Computed values

* Sn1 Ti2 Zn2 (Cmmm), fixed Sc2Zn2Sn cell: r2SCAN meta-GGA intrinsic resistivity at 300 K 111.8 μΩ-cm
* Cu2 S1 Te3 Tl2 (C2): MACE-MPA-0 (machine-learned potential) shear modulus (VRH average) 12.64 GPa, VRH-averaged elastic modulus E 34.25 GPa, Poisson's ratio from the Hill-averaged bulk and shear moduli 0.354, longitudinal acoustic velocity (polycrystalline average) 2.908 km s⁻¹, polycrystalline transverse sound velocity 1.381 km s⁻¹, Debye temperature derived from elastic moduli 149.2 K